Simulation summary

compound & symmetry & system & functional & result \\
\hline
Hf3TaO & R-3m & - & OFR2 & electronic density of states near the Fermi level (within about 0.4 eV) 0.589 states/eV per atom \\
W & Pm-3n & substitutional Ti impurity (Ti_W) (14-fold site), 12.5% Ti substitution & DFT (PBEsol) & electronic density of states near the Fermi level (within about 0.4 eV) 0.656 states/eV per atom \\
zirconium cobalt silicide ZrCoSi2 & Immm & Hf substitutional on Zr (Hf_Zr) (14-fold site), sublattice concentration 1/8 & hybrid DFT (HSE06) & electronic density of states near the Fermi level (within about 0.4 eV) 0.259 states/eV per atom \\
Y4BiAs2Se & P2/m & neutral Se-on-As antisite (site 2 of 2), 32-atom cell & DFT (PBEsol) & electronic density of states near the Fermi level (within about 0.4 eV) 0.296 states/eV per atom \\
calcium lanthanum yttrium telluride Ca3LaY3Te8 & R-3m & W substitutional on Y (W_Y), sublattice concentration 1/6 & optB88-vdW & electronic density of states near the Fermi level (within about 0.4 eV) 0.389 states/eV per atom \\
Ni3Pd2PtMnFe & Pm & - & DFT (r2SCAN) & electronic density of states near the Fermi level (within about 0.4 eV) 0.728 states/eV per atom; spin polarization near EF -56.92 %; Voigt–Reuss–Hill shear modulus 79.37 GPa; polycrystalline Young's modulus (Hill) 208.2 GPa; maximum site-projected spin moment 3.883 μ_B; enthalpy of mixing ΔH_mix from the P2/m end members FePt2Pd2Ni3 and FeMn2Pd2Ni3 7.538 meV/atom \\
Ir8NbSn15 intermetallic & F-43m & - & DFT (PBEsol) & electronic density of states near the Fermi level (within about 0.4 eV) 0.409 states/eV per atom \\
IrAl3 intermetallic & P6_3/mmc & - & MS-PBEl & electronic density of states near the Fermi level (within about 0.4 eV) 0.226 states/eV per atom \\
ScCu5 intermetallic & P6/mmm & Pd substitutional on Cu (Pd_Cu) (6-fold site), 6.67% Pd substitution & r²SCAN+D3(BJ)-ATM & electronic density of states near the Fermi level (within about 0.4 eV) 0.507 states/eV per atom \\
lanthanum nickel silver silicide La2Ni3AgSi4 & P-4m2 & - & HISS & electronic density of states near the Fermi level (within about 0.4 eV) 0.349 states/eV per atom \\
ordered W0.5Mo0.5Ru3 & P-3m1 & - & DFT (PBEsol) & electronic density of states near the Fermi level (within about 0.4 eV) 0.965 states/eV per atom; Voigt–Reuss–Hill shear modulus 187.1 GPa; polycrystalline Young's modulus (Hill) 473.3 GPa; elastic stiffness constant C11 570.4 GPa; elastic stiffness constant C12 217.6 GPa; elastic stiffness constant C13 200.7 GPa \\
Y4AuAl3 & P4/mmm & - & HISS & electronic density of states near the Fermi level (within about 0.4 eV) 0.408 states/eV per atom \\